When tetragonal YSn₂O₃Cl (P4/nmm, tetragonal) is calculated with r²SCAN+rVV10, the magnetic moment is 0.00 μB per atom.
We ran DFT-HSE06 on CuZn4AlS6 (C222) and found that its calculated electronic band gap is 2.93 eV.
When Sr7Pb2Ta2N6 (C2) is calculated with DFT-HSE06, the calculated Eg^dir is 0.80 eV and the calculated Eg (with SOC) is 0.57 eV.
We ran HSE06+D3 on Ba3Pd(PF6)8 (Amm2) and found that its theoretical density is 3.02 g/cm³ and its energy above the lowest-energy combination of other phases is 42 meV atom⁻¹.
When trigonal TaPt₉Sn₂ (P3̄m1, trigonal) is calculated with DFT-r2SCAN, the mean atomic volume is 16.1 Å³ per atom.
We ran DFT-r2SCAN on a (001)-oriented orthorhombic Cu₂NiAl surface (Pmma, orthorhombic) (remark: on (001), next to Cu) and found that its ΔE‡_diss from H₂(g) (r²SCAN) is 0.32 eV, its r2SCAN TS energy for H₂ dissociation relative to the gas-phase molecule and clean surface is 0.32 eV and its r2SCAN dissociative adsorption energy of H₂ (adjacent fragments) is -0.72 eV.
We ran DFT-r2SCAN on Sc2ZrInP2S2 (R-3m) and found that its calculated electronic band gap is 0.00 eV.
We ran r²SCAN+rVV10 on triclinic CdAl₃PbAs₅ (P1, triclinic) and found that its shear elastic modulus is 34 GPa and its E is 86 GPa.
When W3Zn5Al10 (P321) is calculated with r²SCAN+rVV10, the theoretical density is 7.09 g/cm³, the energy above the lowest-energy combination of other phases is 102 meV atom⁻¹, the cohesive energy of the solid is 3.98 eV/atom and the DOS at the Fermi level is 0.38 per eV per atom.
We ran DFT-r2SCAN on Eu6ClF13 (P21/m) and found that its calculated electronic band gap is 0.00 eV.
When trigonal Cu₃Be₅Fe₂O₅ (P3m1, trigonal) is calculated with DFT-r2SCAN, the theoretical density is 5.38 g/cm³, the energy above the lowest-energy combination of other phases is 182 meV atom⁻¹, the cohesive energy of the solid is 5.42 eV/atom and the DOS at the Fermi level is 0.21 per eV per atom.
When andalusite (Al₂SiO₅) (ion: Cu, by: interstitial, directions: 1) is calculated with r²SCAN (on a learned potential's structures, which DFT didn't relax again where its forces were small, with any size correction from that potential's own relaxations), the copper interstitial migration energy along the most favorable pathway is 3.49 eV.
We ran DFT-r2SCAN on orthorhombic MoSi₂CN₃ (Pnma, orthorhombic) and found that its theoretical density is 4.58 g/cm³, its energy above the lowest-energy combination of other phases is 314 meV atom⁻¹, its cohesive energy of the solid is 5.92 eV/atom and its DOS at the Fermi level is 0.28 per eV per atom.
We ran DFT-r2SCAN on cubic CuAl (P2₁3, cubic) and found that its enthalpy of formation is -0.17 eV/atom. When CuAl (η2, C2/m) is measured, the formation enthalpy is -39.9 kJ/mol.
We ran DFT-r2SCAN on Pd4Ga3Sn (P21) and found that its theoretical density is 9.92 g/cm³, its cohesive energy of the solid is 4.09 eV/atom and its DOS at the Fermi level is 0.197 per eV per atom.
When monoclinic copper germanium sulfide (Cc, monoclinic) is calculated with r²SCAN+rVV10, the theoretical density is 4.54 g/cm³, the energy above the lowest-energy combination of other phases is 8 meV atom⁻¹ and the cohesive energy of the solid is 4.00 eV/atom. Measurements on it find a density of 4.36 g/cm³.